DFT results

Q: What does r2SCAN, from the Fermi surface give for Ru$_{2}$Ba$_{3}$O$_{7}$ (space group I4/mmm)?
A: The direction-averaged plasma frequency is 2.73 eV.